{"compound": "Zr₆Ti₄Al₃Sb₃", "space_group": "P6̄2m", "method": "r2SCAN", "magnitude of the Al quadrupole coupling constant [MHz]": 8.06, "highest zero-field quadrupole resonance frequency of the Al nuclei [MHz]": 2.38, "main component V_zz of the EFG tensor at Sb [×10²¹ V/m²]": 10.2, "electric field gradient asymmetry η at the antimony nucleus": 0.06, "magnitude of the Sb quadrupole coupling constant [MHz]": 133, "highest zero-field quadrupole resonance frequency of the Sb nuclei [MHz]": 40.0}
{"compound": "Sc₃Mg₃PdPt₂", "space_group": "P6̄2m", "method": "r2SCAN", "magnitude of the Mg quadrupole coupling constant [MHz]": 2.04, "highest zero-field quadrupole resonance frequency of the Mg nuclei [MHz]": 0.606, "main component V_zz of the EFG tensor at Pd [×10²¹ V/m²]": 4.57, "electric field gradient asymmetry η at the palladium nucleus": 0.00, "magnitude of the Pd quadrupole coupling constant [MHz]": 73.0, "highest zero-field quadrupole resonance frequency of the Pd nuclei [MHz]": 21.9}
{"compound": "La₂CoIn", "space_group": "P4/mmm", "method": "r2SCAN", "magnitude of the Co quadrupole coupling constant [MHz]": 11.2, "highest zero-field quadrupole resonance frequency of the Co nuclei [MHz]": 2.41, "main component V_zz of the EFG tensor at In [×10²¹ V/m²]": -8.74, "electric field gradient asymmetry η at the indium nucleus": 0.00, "magnitude of the In quadrupole coupling constant [MHz]": 163, "highest zero-field quadrupole resonance frequency of the In nuclei [MHz]": 27.2}
{"compound": "MgZr6N", "space_group": "P-1", "method": "r2SCAN", "magnitude of the N quadrupole coupling constant [MHz]": 0.484, "highest zero-field quadrupole resonance frequency of the N nuclei [MHz]": 0.468}
{"compound": "ScTaSbO6", "space_group": "P42nm", "method": "r2SCAN", "magnitude of the Ta quadrupole coupling constant [MHz]": 1509, "highest zero-field quadrupole resonance frequency of the Ta nuclei [MHz]": 316, "main component V_zz of the EFG tensor at Sb [×10²¹ V/m²]": 3.40, "electric field gradient asymmetry η at the antimony nucleus": 0.44, "magnitude of the Sb quadrupole coupling constant [MHz]": 44.7, "highest zero-field quadrupole resonance frequency of the Sb nuclei [MHz]": 12.9}
{"compound": "CaIrGaSn", "space_group": "Cmc2₁", "method": "r2SCAN", "magnitude of the Ga quadrupole coupling constant [MHz]": 37.1, "highest zero-field quadrupole resonance frequency of the Ga nuclei [MHz]": 18.6, "main component V_zz of the EFG tensor at Sn [×10²¹ V/m²]": 12.6, "electric field gradient asymmetry η at the tin nucleus": 0.13}
{"compound": "Rb₂AgCrCl₆", "space_group": "Fm3̄m", "method": "r2SCAN+U+rVV10", "magnitude of the Cl quadrupole coupling constant [MHz]": 28.4, "highest zero-field quadrupole resonance frequency of the Cl nuclei [MHz]": 14.2}
{"compound": "Cu₂ZnSnSe₃S", "space_group": "Cm", "method": "r2SCAN", "magnitude of the S quadrupole coupling constant [MHz]": 16.8, "highest zero-field quadrupole resonance frequency of the S nuclei [MHz]": 8.59}
{"compound": "Sm₂Cu₂In", "space_group": "P4/mbm", "method": "r2SCAN", "magnitude of the In quadrupole coupling constant [MHz]": 180, "highest zero-field quadrupole resonance frequency of the In nuclei [MHz]": 30.0}
{"compound": "TaMnFe₂C", "space_group": "P4/mmm", "method": "r2SCAN", "magnitude of the Mn quadrupole coupling constant [MHz]": 20.1, "highest zero-field quadrupole resonance frequency of the Mn nuclei [MHz]": 6.02, "main component V_zz of the EFG tensor at Fe [×10²¹ V/m²]": 3.00, "electric field gradient asymmetry η at the iron nucleus": 0.46, "main component V_zz of the EFG tensor at C [×10²¹ V/m²]": -0.50, "electric field gradient asymmetry η at the carbon nucleus": 0.00}
{"compound": "Ca₂Pd₅Zn₂In", "space_group": "P4/mbm", "method": "r2SCAN", "magnitude of the Zn quadrupole coupling constant [MHz]": 15.1, "highest zero-field quadrupole resonance frequency of the Zn nuclei [MHz]": 4.52, "main component V_zz of the EFG tensor at In [×10²¹ V/m²]": 1.41, "electric field gradient asymmetry η at the indium nucleus": 0.00, "magnitude of the In quadrupole coupling constant [MHz]": 26.4, "highest zero-field quadrupole resonance frequency of the In nuclei [MHz]": 4.40}
{"compound": "MnTaO₃F", "space_group": "P1̄", "method": "r2SCAN+U", "magnitude of the Ta quadrupole coupling constant [MHz]": 1006, "highest zero-field quadrupole resonance frequency of the Ta nuclei [MHz]": 215, "main component V_zz of the EFG tensor at F [×10²¹ V/m²]": -5.53, "electric field gradient asymmetry η at the fluorine nucleus": 0.80}
{"compound": "CaLaGa3O7", "space_group": "P21", "method": "r2SCAN", "magnitude of the La quadrupole coupling constant [MHz]": 79.8, "highest zero-field quadrupole resonance frequency of the La nuclei [MHz]": 16.4}
{"compound": "La₂NiS", "space_group": "Cmcm", "method": "r2SCAN", "magnitude of the S quadrupole coupling constant [MHz]": 1.29, "highest zero-field quadrupole resonance frequency of the S nuclei [MHz]": 0.690}
{"compound": "Sr₂Au₃GaGe₄", "space_group": "P4̄m2", "method": "r2SCAN", "magnitude of the Ga quadrupole coupling constant [MHz]": 23.8, "highest zero-field quadrupole resonance frequency of the Ga nuclei [MHz]": 11.9}
{"compound": "ScCo₂CP", "space_group": "Cmcm", "method": "r2SCAN", "magnitude of the Co quadrupole coupling constant [MHz]": 22.2, "highest zero-field quadrupole resonance frequency of the Co nuclei [MHz]": 4.30, "main component V_zz of the EFG tensor at C [×10²¹ V/m²]": -2.34, "electric field gradient asymmetry η at the carbon nucleus": 0.75, "main component V_zz of the EFG tensor at P [×10²¹ V/m²]": 2.25, "electric field gradient asymmetry η at the phosphorus nucleus": 0.36}
{"compound": "Yb₃Cu₂O₄Br₂", "space_group": "I4/mmm", "method": "r2SCAN+rVV10", "magnitude of the O quadrupole coupling constant [MHz]": 3.52, "highest zero-field quadrupole resonance frequency of the O nuclei [MHz]": 1.04, "main component V_zz of the EFG tensor at Br [×10²¹ V/m²]": -4.44, "electric field gradient asymmetry η at the bromine nucleus": 0.00, "magnitude of the Br quadrupole coupling constant [MHz]": 33.1, "highest zero-field quadrupole resonance frequency of the Br nuclei [MHz]": 16.6}
{"compound": "Y4GaGeTe2", "space_group": "P2/m", "method": "r2SCAN+rVV10", "magnitude of the Ge quadrupole coupling constant [MHz]": 15.5, "highest zero-field quadrupole resonance frequency of the Ge nuclei [MHz]": 2.57}
{"compound": "HfZr₃N₂", "space_group": "P3̄m1", "method": "r2SCAN", "magnitude of the Zr quadrupole coupling constant [MHz]": 2.82, "highest zero-field quadrupole resonance frequency of the Zr nuclei [MHz]": 0.794}
{"compound": "Sr₂La₂Cr₃MoO₁₂", "space_group": "C2/m", "method": "r2SCAN+U", "magnitude of the La quadrupole coupling constant [MHz]": 38.2, "highest zero-field quadrupole resonance frequency of the La nuclei [MHz]": 8.13, "main component V_zz of the EFG tensor at Mo [×10²¹ V/m²]": 5.17, "electric field gradient asymmetry η at the molybdenum nucleus": 0.55, "magnitude of the Mo quadrupole coupling constant [MHz]": 2.75, "highest zero-field quadrupole resonance frequency of the Mo nuclei [MHz]": 0.784}
{"compound": "SrNiZn₁₁", "space_group": "C2/m", "method": "r2SCAN", "magnitude of the Ni quadrupole coupling constant [MHz]": 3.92, "highest zero-field quadrupole resonance frequency of the Ni nuclei [MHz]": 1.97}
{"compound": "KZnPuS₃", "space_group": "Cmcm", "method": "r2SCAN+rVV10", "magnitude of the Zn quadrupole coupling constant [MHz]": 13.8, "highest zero-field quadrupole resonance frequency of the Zn nuclei [MHz]": 4.11}
{"compound": "BaSr₂Zn₂", "space_group": "P4/mbm", "method": "r2SCAN", "magnitude of the Sr quadrupole coupling constant [MHz]": 24.9, "highest zero-field quadrupole resonance frequency of the Sr nuclei [MHz]": 4.14, "main component V_zz of the EFG tensor at Zn [×10²¹ V/m²]": -2.79, "electric field gradient asymmetry η at the zinc nucleus": 0.68, "magnitude of the Zn quadrupole coupling constant [MHz]": 8.24, "highest zero-field quadrupole resonance frequency of the Zn nuclei [MHz]": 2.30}
{"compound": "MgNiTi₂O₆", "space_group": "R3", "method": "r2SCAN+U", "magnitude of the Ni quadrupole coupling constant [MHz]": 0.220, "highest zero-field quadrupole resonance frequency of the Ni nuclei [MHz]": 0.110}